Simulation summary

With r2SCAN+rVV10 with HSE06 band edges, we obtain for delafossite PtCoO$_2$(0001) on top of cubic GaP(111)A, lattice match 2 (remark: this method failed a lab check: a barrier's change between two metals on one substrate) a Φ$_{Bn}$ of 1.04 eV and a Φ$_{Bp}$ of 1.17 eV.
Calculations on a film of Rh(001) on ScPO$_4$(100) with r2SCAN+rVV10 with HSE06 band edges yield a Φ$_{Bn}$ of 2.47 eV.
Calculations on fcc Au(110) on top of cubic CsCl(110) with r2SCAN+rVV10 with HSE06 band edges (remark: this method failed a lab check: a barrier's change between two metals on one substrate) yield a Φ$_{Bn}$ of 3.27 eV and a Φ$_{Bp}$ of 3.32 eV.
Calculations on TiSi$_2$(010) (Cmcm) on top of chalcopyrite CuAlTe$_2$(110) with r2SCAN+rVV10 with HSE06 band edges (remark: this method failed a lab check: a barrier's change between two metals on one substrate) yield a Φ$_{Bn}$ of 1.35 eV and a Φ$_{Bp}$ of 0.756 eV.
With r2SCAN+rVV10 with HSE06 band edges, we obtain for bcc Cr(111) on top of trigonal MgO$_2$H$_2$(0001) (remark: this method failed a lab check: a barrier's change between two metals on one substrate) a Φ$_{Bn}$ of 1.74 eV and a Φ$_{Bp}$ of 4.81 eV.
With r2SCAN+rVV10 with HSE06 band edges, we obtain for Im-3m Ta(110) on F-43m GaSb(110) (remark: this method failed a lab check: a barrier's change between two metals on one substrate) a Φ$_{Bn}$ of 0.287 eV and a Φ$_{Bp}$ of 0.327 eV.
Calculations on fcc Au(100) on top of tetragonal BaTiO$_3$(100) with r2SCAN+rVV10 with HSE06 band edges (remark: this method failed a lab check: a barrier's change between two metals on one substrate) yield a Φ$_{Bn}$ of 0.156 eV and a Φ$_{Bp}$ of 3.13 eV.
Calculations on TiAl on BAs(110) with r2SCAN with HSE06 band edges (remark: this method failed a lab check: a barrier's change between two contacts on one III–V crystal; this method failed a lab check: a barrier's change between two nitrides or other such compounds on Si or Ge) yield a Φ$_{Bn}$ of 0.961 eV and a Φ$_{Bp}$ of 0.800 eV.
Calculations on trigonal TiTe$_2$(0001) on top of cubic BaSe(100) with r2SCAN+rVV10 with HSE06 band edges (remark: this method failed a lab check: a barrier's change between two metals on one substrate) yield a Φ$_{Bn}$ of 2.18 eV and a Φ$_{Bp}$ of 0.489 eV.
Calculations on ZnS(110) with a Cu overlayer with r2SCAN with HSE06 band edges (remark: this method failed a lab check: a barrier's change between two contacts on one III–V crystal; this method failed a lab check: a barrier's change between two nitrides or other such compounds on Si or Ge) yield a Φ$_{Bn}$ of 1.53 eV and a Φ$_{Bp}$ of 1.83 eV. In experiments on Cu on ZnS, the Schottky barrier for electrons is 1.75 eV (300 K, n-type; average where reported values spread).
With r2SCAN+rVV10 with HSE06 band edges, we obtain for a film of TiAl(101) on YAlO$_3$(001) a Φ$_{Bn}$ of 3.14 eV.
Calculations on Heusler Co$_2$FeSi(100) on top of monoclinic Al$_2$O$_3$(100) with r2SCAN+rVV10 with HSE06 band edges (remark: this method failed a lab check: a barrier's change between two metals on one substrate) yield a Φ$_{Bn}$ of 1.94 eV and a Φ$_{Bp}$ of 4.70 eV.
With r2SCAN with HSE06 band edges, we obtain for Ir on CdSe(0001) (remark: this method failed a lab check: a barrier's change between two contacts on one III–V crystal; this method failed a lab check: a barrier's change between two nitrides or other such compounds on Si or Ge) a Φ$_{Bn}$ of 0.111 eV and a Φ$_{Bp}$ of 1.30 eV.
With r2SCAN+rVV10 with HSE06 band edges, we obtain for tetragonal TaAs(103) on top of X$_1$-La$_2$SiO$_5$(100) (remark: this method failed a lab check: a barrier's change between two metals on one substrate) a Φ$_{Bn}$ of 2.42 eV and a Φ$_{Bp}$ of 3.83 eV.
With r2SCAN+rVV10 with HSE06 band edges, we obtain for β-Mo$_2$N(001) on top of cubic SrS(100) (remark: this method failed a lab check: a barrier's change between two metals on one substrate) a Φ$_{Bn}$ of 0.515 eV and a Φ$_{Bp}$ of 2.90 eV.
With r2SCAN+rVV10 with HSE06 band edges, we obtain for P63/mmc Ti(0001) on P63/mmc Al5C3N(0001) (remark: this method failed a lab check: a barrier's change between two metals on one substrate) a Φ$_{Bn}$ of 0.741 eV and a Φ$_{Bp}$ of 1.56 eV.